formula, space group, system, method, remark, result
Al₇BN₈, Cm, "Ni-for-B substitution (Ni(B)), ordered phase of the alloy", HSE06, this method missed its lab check on levels, FWHM at 300 K of the luminescence from electron capture by a centre of charge 0 0.61 eV
one P atom on free-standing pristine monolayer 1H-WSe2, -, -, HSE06-D3(BJ) on r2SCAN+rVV10 geometries, "r2SCAN+rVV10 missed the one such barrier measured; bonds of the sheet break open; a trap on the path costs more to leave; the atom probably desorbs more easily than it passes; partly strain, at r2SCAN+rVV10's lattice constant", barrier height for translocation through the sheet starting from where it lands 2.03 eV
the reaction Mo(C6H6)* → Mo* + C6H6* on Mo/Si-terminated tetragonal MoSi2(110), -, -, harmonic transition-state theory on rev-vdW-DF2, this method missed its lab check on barriers, "log10(kf/s⁻¹) at 200 °C -7.6; log10(kf/s⁻¹) at 300 °C -3.9; log10(kf/s⁻¹) at 400 °C -1.3; log10(k_rev/s⁻¹) at 300 °C, per site at unit coverages 10.3"
"W growth on W(110) by thermal ALD, half-cycle A: WBr₅, half-cycle B: H₂O", -, "doses: 10 Pa for 2 s then 100 Pa for 10 s, with 5 s purges", a mean-field microkinetic model on r2SCAN+rVV10//rev-vdW-DF2 (worse than guessing on published processes), "this model missed its lab check; saturation is unsure, as dense layers rebuild the surface; no growth of W, with solid W17O47 favoured; that may be false, as this functional puts deposition too far uphill", net W deposition per ALD cycle at 200 °C 0.00 atoms/nm²; net W deposition per ALD cycle at 300 °C 0.00 atoms/nm²; net W deposition per ALD cycle at 400 °C 0.00 atoms/nm²
cation-deficient rocksalt ZnO with 2.08% Zr and 2.08% compensating vacancies on the cation sublattice, -, "stress-free, Zn₄₆ZrO₄₈ SQS supercell, one configuration", r2SCAN+rVV10, -, effective coordination number of Zn 5.9; mean bond length at Zn sites 2.126 angstrom; effective coordination number of Zr 5.9; mean bond length at Zr sites 2.098 angstrom; effective coordination number of O 5.8; mean bond length at O sites 2.125 angstrom
a Si dangling bond (backed by three O) near the interface of SiO2 on Si(001) (model 2), -, "2.6 Å into the amorphous SiO2 from interface 1, total charge +1, reaction: Si-H → bare Si + H on a nearby anion", r2SCAN, one path at one site in one model; the products have a lower arrangement; the same calculation in HSE06 missed its lab check, E_final (ref. neutral passivated site + h⁺ at the Si VBM) 3.28 eV
CoSi, P2₁3, V_Si–B complex, r2SCAN, not checked against measurements, log10 of the vacancy-to-host-atom ratio at which half of the boron is trapped at 100 °C -56.4; log10 of the vacancy-to-host-atom ratio at which half of the boron is trapped at 400 °C -31.8; log10 of the vacancy-to-host-atom ratio at which half of the boron is trapped at 800 °C -20.5
substitutional Ga on the As site near the interface of Al₂O₃ on cation-terminated In₀.₅Ga₀.₅As(001), -, "2.6 Å into the In0.5Ga0.5As from interface 1, the upper cation-terminated (001) face of In0.5Ga0.5As against Al2O3, at a site bonded to 2 Ga + 2 In, Fermi level at the VBM of In0.5Ga0.5As, against α-Ga and grey As", HSE06, one site in one model; a hybrid's energy for a metal is a doubtful reference; not checked against measurements, defect formation energy in charge state -2 3.38 eV
amorphous oxide of Ga and Zn in the atomic ratio 1:1, -, metal with a share of the trapped electrons at an O vacancy (charge 0), LAK on r2SCAN geometries, such values missed their lab check; a learned potential made the glass; some sites include a lasting rearrangement of the glass, mean absolute ⁷¹Ga NQCC (C_Q) across 38 sites where that atom is Ga 23.6 MHz; lowest absolute value of e²qQ/h (C_Q) for ⁷¹Ga among 38 such sites occupied by gallium 11.3 MHz; maximum absolute ⁷¹Ga quadrupolar coupling constant C_Q among 38 sites where that atom is Ga 55.2 MHz; 1σ spread in the absolute ⁷¹Ga quadrupole coupling constant C_Q across 38 sites where the atom is Ga 8.9 MHz
surface reaction Rh(hfac)(CO)₂* -> Rh(hfac)(CO)* + CO* over the (111) facet of Rh precovered with 10.2 Si per nm², -, "1.57 nm² cell, hfac: hexafluoroacetylacetonate", RPBE//rev-vdW-DF2, "the barrier may be too high, as the path starts above the reactants' lowest state; it binds differently on the clean surface", "coverage-induced shift of the transition-state energy from its clean-surface value, both relative to the gas phase -0.18 eV"
B1 MgO, -, "complex formed by an Al-for-Mg substitution and a B-for-Mg substitution (Al(Mg)–B(Mg)), charge +2, Cs symmetry, local vibrational mode: the 2nd highest of 4", RPBE at r2SCAN's lattice, "its lab check passed, but had no case like this", harmonic frequency calculated in the 78-atom host supercell with one k-point 1120 cm-1
GaAs, F-43m, "Ga vacancy at the Ga core of the perfect 60° dislocation, Burgers vector 1/2⟨110⟩, line along ⟨110⟩, glide plane (111), core structure: glide set, with a 5/7 ring and a single period, one defect per 16.0 Å of line", r2SCAN, not checked against measurements, Fermi level above the bulk VBM at which the defect in the bulk changes between charge states +1 and -1 0.19 eV; Fermi level above the bulk VBM at which the defect in the bulk changes between charge states -1 and -2 0.30 eV; Fermi level above the bulk VBM at which the defect in the bulk changes between charge states -2 and -3 0.53 eV
"monoclinic HfO₂, space group P21/c, with Ca on 3.12% and Nb on 6.25% of cation sites", -, "stress-free, Hf₂₉Nb₂CaO₆₄ SQS supercell, one configuration", LDA, not checked against measurements, relative energy with respect to the ferroelectric Pca2_1 phase -46.3 meV per formula unit
planar-constrained hexagonal h-ZnO with 4.17% of the cations replaced by Na and 4.17% by B, -, "stress-free, Zn₄₄Na₂B₂O₄₈ SQS supercell, one configuration", PBEsol, not checked against measurements, ΔE vs. wurtzite (B4) 137.1 meV per formula unit
a shorted capacitor of polar (Pca21) ZrO2 (001) between IrAl(110) electrodes, -, "8 cation planes thick, CsCl-type IrAl strained to fit the film, abrupt single-domain model, polarization counted from cubic fluorite, polarized from bottom to top, with one O moved from the film's outermost layer into the electrode at the bottom interface, one per 80 Å², neutral cell", r2SCAN+rVV10, this method missed its lab check; an electrode reconstructed, O transfer energy from the film into the electrode 2.42 eV
"S-for-anion substituted P42/nmc HfO₂, 3.12% of the anion sites", -, fully relaxed Hf₃₂O₆₂S₂ supercell, LDA, "not checked against measurements; the tetragonal cell is distorted, and is tetragonal only on average", calculated E_gap (counting any defect levels) 3.27 eV
amorphous Ga-Zn oxide (Ga:Zn = 5:1), -, "Zn atom (bonded to 5 O; to 4 O without the defect; 2.67 Å from the defect) at interstitial H (charge -1; as a hydroxyl; nearest metals Ga at 2.3 Å, Ga at 2.5 Å, Ga at 2.6 Å, Zn at 2.7 Å and Ga at 2.9 Å)", r2SCAN, "not checked against measurements; a learned potential made the glass; metals trap two of the electrons; without the cell's charged background, about 0.2 eV higher per unit of positive charge; with the core hole its sign may differ", Zn 1s BE shift (initial state only) vs. mean Zn BE of the defect-free film -0.50 eV; initial-state ΔBE(Zn 1s) vs. the same atom without the defect -0.89 eV
Ni/Si-terminated NiSi(010) with one Ni atom 1.6 Å below the surface replaced by Ge, -, "b < a < c setting, Ge relaxes off-site", rev-vdW-DF2, "this method missed its lab check on pure metals; metastable, as a structure with a displaced host atom lies lower", E_f(Ge_Ni) vs. solid Ge and FM bulk Ni 2.21 eV; ΔE_seg (this site minus the equivalent site at 5.0 Å depth) -0.93 eV
amorphous oxide of In and Zn in the atomic ratio 1:1, -, "O atom (bonded to 1 In and 3 Zn; 3.45 Å from the defect) at an O vacancy (charge +2; the missing O was bonded to 1 In and 2 Zn; nearest metals Zn at 2.0 Å, Zn at 2.1 Å, In at 2.2 Å, Zn at 3.4 Å and Zn at 3.6 Å)", LAK on r2SCAN geometries, such values missed their lab check; a learned potential made the glass, oxygen-17 quadrupolar coupling C_Q 2.57 MHz
heavily Mo-doped ZnO (P6₃mc) at a doping level of 5.9×10²⁰ cm⁻³ (1.39% of Zn replaced), -, "ordered doping, neutral 3m-symmetry centers, lattice parameters constrained to undoped r2SCAN values, excluding spin-orbit coupling", LAK on r2SCAN geometries, not checked against measurements, net magnetic moment per dopant 2.04 μ_B; Mo local moment 1.67 μ_B; mag. moment on the atoms bonded to Mo 0.14 μ_B
amorphous oxide of In and Ga in the atomic ratio 2:1, -, "In atom (bonded to 6 O; 2.90 Å from the defect) at interstitial H (charge -1; as a hydroxyl; nearest metals In at 2.6 Å, In at 2.6 Å, In at 2.8 Å, In at 2.9 Å and In at 3.3 Å)", r2SCAN, "such values missed their lab check, which had only other elements; a learned potential made the glass; metals trap two of the electrons, and in HSE06 such forms are almost never as stable as charge +1", ¹¹⁵In NMR quadrupolar coupling parameter C_Q -222 MHz; quadrupole asymmetry parameter η 0.76
4H-SiC, P63mc, "Ga on Si's site next to interstitial F, 4H polytype, charge -1, spin 1/2, on the hexagonal site of Si, about C1 symmetry, nucleus: C with 4 Si at 1.88 to 1.89 Å, 2.81 Å from the atom with the most spin", r2SCAN on HSE06 geometries, this charge is never the stable one; in a test radical the isotropic part was over 25% off the all-electron value, ¹³C Fermi contact term a 25.1 MHz; ¹³C anisotropic hyperfine parameter b (A∥ = a + 2b) 5.90 MHz
Mo at the coincidence interface of Ir(111) with β-Si3N4(0001), -, "one solute atom per 1.60 nm², matched at 25:3 surface cells, rotated by 30°, Si3N4 strained by 3.2% and 3.2%", PBEsol, "the same calculation in r2SCAN missed its lab check; an idealized interface, with no sites tried inside the Si3N4; the fracture surfaces are metastable", "change in ideal work of separation per segregant atom, Rice-Wang thermodynamic model, segregant on the Ir fracture surface (negative if embrittling) 0.04 eV"
reaction Sc(N(CH3)2)* → Sc(CH3NCH2)* + H* on Sc/Si-terminated ScSi(010) (axes c < a < b), -, -, RPBE//rev-vdW-DF2, this method puts whole depositions too far uphill, "reaction energy relative to isolated adsorbed species, without coadsorbate interactions -0.33 eV"